DFT results

With transition-state theory on RPBE with r²SCAN+rVV10's prefactor, we obtain for a single In adatom at an A step (with a square microfacet) of Ag(111) (remark: the same calculation in r2SCAN+rVV10 missed its lab check on barriers; the prefactor is assumed, and may be tenfold off) a frequency per pathway of exchange descent at the step edge at 25 °C of 6.6e+08 s⁻¹, a frequency per pathway of exchange descent at the step edge at 100 °C of 2.8e+09 s⁻¹, a frequency per pathway of exchange descent at the step edge at 250 °C of 1.5e+10 s⁻¹ and a frequency per pathway of exchange descent at the step edge at 400 °C of 3.7e+10 s⁻¹. Calculations on a single Al adatom at an A step (with a square microfacet), with Sb in every second site of its edge, of Al(111) with transition-state theory on RPBE with r²SCAN+rVV10's prefactor (remark: the same calculation in r2SCAN+rVV10 missed its lab check on barriers; the adatom is metastable, as it's lower once it enters or rearranges the surface; the added element's arrangement is assumed; the prefactor is assumed, and may be tenfold off; only a scale, as the barrier is under 3 kT) yield a frequency per pathway of exchange descent at the step edge at 25 °C of 2e+12 s⁻¹, a frequency per pathway of exchange descent at the step edge at 100 °C of 2.3e+12 s⁻¹, a frequency per pathway of exchange descent at the step edge at 250 °C of 2.6e+12 s⁻¹ and a frequency per pathway of exchange descent at the step edge at 400 °C of 2.8e+12 s⁻¹. With transition-state theory on r²SCAN+rVV10 with PBEsol's prefactor, we obtain for an isolated Ir adatom at the A-type step (square microfacet) of Pt(111) (remark: this method missed its lab check on barriers; functionals disagree on its spin; the slab's magnetism may be an artefact; the prefactor is assumed, and may be tenfold off; only a scale, as the barrier is under 3 kT) a frequency per pathway of exchange descent at the step edge at 400 °C of 3e+11 s⁻¹. Calculations on In/Hf(0001) (single adatom, B step, triangular microfacet) with transition-state theory on RPBE with PBEsol's prefactor (remark: the same calculation in r2SCAN+rVV10 missed its lab check on barriers; the prefactor is assumed, and may be tenfold off) yield a frequency per pathway of exchange descent at the step edge at 25 °C of 35000 s⁻¹, a frequency per pathway of exchange descent at the step edge at 100 °C of 1.3e+06 s⁻¹, a frequency per pathway of exchange descent at the step edge at 250 °C of 8.3e+07 s⁻¹ and a frequency per pathway of exchange descent at the step edge at 400 °C of 8.2e+08 s⁻¹. With transition-state theory on r²SCAN+rVV10, we obtain for a single Mn adatom at a close-packed step of Au(100) (remark: this method missed its lab check on barriers; the prefactor is assumed, and may be tenfold off) a frequency per pathway of exchange descent at the step edge at 25 °C of 1.3e+08 s⁻¹, a frequency per pathway of exchange descent at the step edge at 100 °C of 1.1e+09 s⁻¹, a frequency per pathway of exchange descent at the step edge at 250 °C of 1.2e+10 s⁻¹ and a frequency per pathway of exchange descent at the step edge at 400 °C of 4.3e+10 s⁻¹.